First-principles data

When polar orthorhombic (Pca21) Hf0.5Zr0.5O2 with Al on 3.12% of the cation sites and H on 1.56% of the anion sites (stress-free, one quasi-random Zr16Hf15AlO63H cell, uniform polarization reversal with the polar and spacer layers swapping roles) is calculated with HSE06 on r²SCAN+rVV10 geometries (remark: another path to the same state is lower), the calculated band gap (at the transition state) is 6.11 eV. We ran r²SCAN+rVV10 on the etch step (*O)SiF3 + H2O(g) → *OH + SiF3(OH)(g) (H2O breaking the last Si-O back bond; once the site has reacted with 3 HF) on clean α-quartz SiO2(0001) with siloxane-bridge termination (1.44 nm² supercell) (remark: this method missed its lab check on barriers) and found that its E_a (from the adsorbed state) is 1.29 eV, its ΔE‡ measured from the separated reactants is 0.66 eV and its energy barrier for the back reaction from the adsorbed product complex is 1.18 eV. When solid Fe(C5H4Me)2 (molecular solid, P21/c, 4 f.u. per primitive cell) is calculated with rev-vdW-DF2 (remark: this method missed its lab check on differences between like compounds), the ΔE_ZPE (gas minus crystal) is -3.2 kJ/mol. We ran PBEsol ΔSCF on r²SCAN+rVV10 geometries on a C atom (bonded to H, 2 C and Mg; C-C 1.39 to 1.49 Å, C-Mg 2.28 Å) of intact adsorbed MgCp2 on fluorinated (-111) face of monoclinic-phase HfO2 carrying 18.3 fluorine atoms per square nanometer (surface concentration Γ = 0.76 nm⁻²) (remark: not checked against measurements; the surface is metastable, as it has a lower form; partly dissociated, with a bond stretched by over 18%; a bond of the surface opens) and found that its C 1s core-level shift with respect to C bound to H, 2 C and Mg in gas-phase magnesocene is 0.95 eV. When the band of the rock of CH3 bonded to N (the highest in wavenumber of 3 such; 2 modes per cell) at the reacting site after the step N-H* + HfCp(NMe2)3 → N-Hf(C5H5)(NMe2)2* + HNMe2 on β-Si3N4(0001) with NH2 and NH coverages of 6.0 and 6.0 nm⁻² (1.5 nm² supercell) is calculated with rev-vdW-DF2 (remark: not checked against measurements; the product may have lower forms), the integrated IR absorption intensity per cell, polarised along the surface normal is 3.4 km/mol. We ran RPBE//rev-vdW-DF2 on the dissociation of adsorbed CH3OH into adsorbed CH2OH and H on Ir(211) with 1.6 preadsorbed Cp ligands per nm² (1.82 nm² surface supercell) (remark: the clean surface's cell may differ in width) and found that its difference in gas-referenced transition-state energy between the covered and clean surfaces (covered − clean) is 0.17 eV. When a Zn_{Ga}-Al_{Ga} pair in α-GaN (μ_tot(q = 0) = 1 μB, μ_tot(q = -1) = 0 μB) is calculated with DD-r²SCAN + one-dimensional multiphonon theory with HSE06 coupling (remark: from an extrapolated curve; other routes probably dominate; such values missed their lab check badly, and real capture can be far faster), the σ_p (direct multiphonon, 300 K, q = -1) is 7.2e-16 cm². We ran r²SCAN+rVV10//rev-vdW-DF2 on the reaction Al(C2H5)2Cl* → Al(C2H5)Cl* + C2H5* on Al/Cu-terminated θ-CuAl2(101) (remark: this method puts whole depositions too far uphill) and found that its energy of reaction with all species adsorbed separately is -0.03 eV. When a V_{Al}-B_{Al} pair in wurtzite AlN (P63mc) (charge -1, spin 1, about C1 symmetry, nucleus: N with 3 Al at 1.87 Å, 3.49 Å from the atom with the most spin) is calculated with DFT-HSE06, the p-projected spin magnetization within the atom's PAW sphere is 0.487 electrons. We ran DFT-r2SCAN on a Zn atom (bonded to 4 O; 3.23 Å from the defect) at interstitial H (charge -1; as a hydroxyl; nearest metals Ga at 2.3 Å, In at 2.7 Å, Zn at 2.7 Å, In at 2.9 Å and In at 3.0 Å) in a-InGaZnO (In:Ga:Zn = 2:1:3) (remark: such values missed their lab check; a learned potential made the glass; the structure isn't a minimum in HSE06; it may ionize in a larger cell; metals trap two of the electrons, and in HSE06 such forms are almost never as stable as charge +1; the sign means little, as η is near 1) and found that its ⁶⁷Zn quadrupole coupling constant (C_Q) is 12.3 MHz and its η_Q is 0.92. We ran HISS on F_i in amorphous InGaZnO4 generated with a cooling rate of 270 K/ps (remark: a learned potential made the glass; not checked against measurements; a lower hop is often missed; one hop doesn't show how mobile it is) and found that its standard deviation across sites of the lowest single-hop activation energy of F, charge -1 is 0.58 eV. When rock-salt CaO with 4 Ba for Ca in 16 formula units (one quasi-random cell, stress-free, space group P1, pseudocubic axes a ≤ b ≤ c) is calculated with PBEsol on r²SCAN+rVV10 geometries (remark: not checked against measurements), the avg. Ba Born effective charge (BEC, aa component) is 2.92 e, the average Ba Born charge Z* parallel to b is 2.70 e, the avg. Ba Born effective charge (BEC, cc component) is 2.66 e, the avg. Ca Born effective charge (BEC, aa component) is 2.36 e, the average Ca Born charge Z* parallel to b is 2.37 e and the avg. Ca Born effective charge (BEC, cc component) is 2.37 e. We ran r²SCAN molecular dynamics on one impact of a neutral 35 eV Ar atom on restructured form of amorphous Al2O3 with F (0° incidence, aimed 0.1 Å from the midpoint of the widest opening between the uppermost atoms, line of flight 0.39 Å from an Al atom lying 1.4 Å beneath the top and 1.55 Å from an O atom lying 0.9 Å beneath the top, T_slab = 0 K, depths below the topmost host atom (negative above)) (remark: one trajectory, not a mean; a learned potential made the glass) and found that its potential energy gain after 1 fs is -0.03 eV, its potential energy gain after 6 fs is -0.02 eV, its potential energy gain after 11 fs is 0.42 eV, its potential energy gain after 16 fs is 3.40 eV, its potential energy gain after 22.4 fs is 18.55 eV and its potential energy gain after 43.4 fs is 17.73 eV. We ran HSE06-D3(BJ)//r²SCAN+rVV10 on the etch step *Zn + *OH + HF(g) + H2O(g) → *Zn-F + H2O(g) + H2O(g) (HF turning OH into H2O, with H2O as the proton's relay) on hydroxylated wurtzite ZnO(0001), with 5.6 bridging OH per nm² (1.08 nm² cell) (remark: not checked against measurements; other bonds change too; the polar slab has an unscreened field) and found that its relative energy of the separated products (separated reactants = 0) is -0.33 eV and its final-state energy relative to the separated reactants (products still adsorbed) is -2.84 eV. When the reaction ZnEt2 → ZnEt* + Et* (dissociative adsorption) on 1L h-BN (1.35 nm² surface cell) is calculated with transition-state theory on rev-vdW-DF2//r²SCAN+rVV10 (remark: r2SCAN+rVV10 missed its lab check on barriers), the log10 of the reaction rate per free site (s⁻¹) from the gas phase at 1 Torr and 100 °C is -13.8, the log10 of the reaction rate per free site (s⁻¹) from the gas phase at 1 Torr and 200 °C is -10.9, the log10 of the reaction rate per free site (s⁻¹) from the gas phase at 1 Torr and 300 °C is -9.0, the log10 of the reaction rate per free site (s⁻¹) from the gas phase at 1 Torr and 400 °C is -7.6, the base-10 logarithm of the forward reaction rate constant (s⁻¹) from the adsorbed complex at 100 °C is -7.5 and the base-10 logarithm of the forward reaction rate constant (s⁻¹) from the adsorbed complex at 200 °C is -3.5. We ran r²SCAN+rVV10 on monoclinic ZrO2, space group P21/c, with Y on 6.25% and Mo on 3.12% of cation sites (0 GPa, Zr29Y2MoO64 quasirandom supercell, single configuration) and found that its effective coordination of O atoms is 3.4 and its average bond length of O is 2.137 Å. When the point defect Bi_{P} in B3 AlP is calculated with r²SCAN with HSE06 band edges, the upper limit of the stable charge-state range is 1 e and the minimum stable charge q_min is 0.00 e. We ran TASK on interstitial O near the interface of amorphous HfO2 on amorphous InGa3Zn2O8 (0.2 Å into the amorphous InGa3Zn2O8 from interface 1, bonded to 1 Hf + 1 O + 1 Zn at charge 0, bonded to 1 Hf + 1 In + 1 Zn at charge -2) (remark: one site in one model; a metastable level in HSE06; not converged with the cell's size; the same calculation in HSE06 missed its lab check) and found that its E_t − E_v (0/-1), a-InGa3Zn2O8 is 1.14 eV. We ran LAK on r²SCAN geometries on an O atom (bonded to 3 Ga at 1.84 to 2.00 Å) in a-InGaZnO (In:Ga:Zn = 3:2:1) (quenched sample no. 3, free of defects) (remark: such values missed their lab check; a learned potential made the glass) and found that its ¹⁷O quadrupolar coupling constant C_Q is 5.22 MHz. We ran LAK on r²SCAN geometries on an O atom (neighbours Zn at 1.96 Å (which has 4 O), Zn at 2.13 Å (4 O), In at 2.17 Å (5 O), In at 2.30 Å (4 O); 2.91 Å from the defect) at an O vacancy with one H 2.4 Å away (charge 0; as H on metal; the missing O was bonded to 2 In and 2 Zn; the metals nearest to the vacant site are In at 1.8 Å, In at 2.0 Å, In at 2.5 Å, Zn at 2.5 Å and Zn at 2.8 Å) in a-InGaZnO (In:Ga:Zn = 5:1:6) (remark: a learned potential made the glass; it may ionize in a larger cell; this form is never the stable one in HSE06) and found that its spin-up minus spin-down s-electron count in the atomic PAW sphere is 0.007 electrons and its p-projected spin density integrated over the atomic PAW sphere is 0.051 electrons. When the gas-phase ligand exchange AlHCl2 + AlH3 → AlH2Cl + AlH2Cl is calculated with ωB97X-D3(BJ), the newly formed Al–H bond distance in the product is 1.57 Å, the Mayer bond index for the Al-H bond formed in the product is 0.95, the newly formed Al–Cl bond distance in the product is 2.10 Å, the Mayer bond index for the Al-Cl bond formed in the product is 1.18 and the Hirshfeld charge of the aluminum atom in the product is 0.52 e. When bulk AlP (F-43m) in which 1.56% of the aluminum sites are occupied by beryllium (impurity density 3.8×10²⁰ cm⁻³) (periodically doped with neutral impurities, r2SCAN cell parameters from before doping, excluding SOC) is calculated with DFT-r2SCAN (remark: not checked against measurements), the valence band maximum relative to the Fermi level is 0.080 eV and the conduction band edge energy measured from the Fermi level is 1.991 eV. We ran harmonic transition-state theory on RPBE//rev-vdW-DF2 on the reaction Mo(PhEt)2* → Mo(PhEt)* + PhEt* on Mo(321) precovered with 9.0 NH per nm² (1.67 nm² cell, PhEt: ethylbenzene) (remark: the saddle has no imaginary mode on a rigid slab; the layer rearranges into a higher form than its reference, and a lower one may exist; the search may have missed a lower arrangement of the layer; getting through the layer probably has a higher barrier; may be too fast, as any rise to the separated fragments isn't counted) and found that its log10 of the unblocked reaction probability per gas-surface encounter at 300 °C (no blocking by the layer) is -31.1. When gaseous PdF(hfac) (name: fluoro(hexafluoroacetylacetonato)palladium) is calculated with binary-encounter-Bethe (BEB) theory on G0W0 levels//ωB97X-D3(BJ) (remark: not checked against measurements), the maximum of the total ionization cross section σ_ion(E) for electron collisions is 24.3 Å² and the incident electron energy at maximum ionization cross section is 106 eV.